Calculations on Al-doped tetragonal (P42/nmc) HfO2 with Al on 6.25% of cation sites and compensating vacancies on 1.56% of O sites (ε_xx = ε_yy = +2% referred to the polar phase's (111) plane, this phase's own lowest-energy orientation, one SQS realization, Hf30Al2O63) with r2SCAN+rVV10 (remark: the tetragonal cell is distorted, and is tetragonal only on average) yield a Bader charge of Al (average) of 2.58 e, a Bader charge of Hf (average) of 2.73 e and a Bader charge of O (average) of -1.38 e.
With HSE06-D3(BJ)//r2SCAN+rVV10, we obtain for the reaction O-[C3H9Si]* + Zr(NMe2)4 → O-Zr(NMe2)3* + [C3H9Si]NMe2 (Zr(NMe2)4 = tetrakis(dimethylamido)zirconium) at a full inhibitor layer of (dimethylamino)trimethylsilane (bound by SiMe3(NMe2) + H* → SiC3H9* + C2H7N; 3.0 per nm²), less one molecule per cell, on hydroxylated monoclinic ZrO2(-111), with 4.5 bridging OH per nm² (1.33 nm² cell) (remark: not checked against measurements; the top may be a constrained point on the way into the layer) an E_TS relative to the separated reactants of 0.28 eV.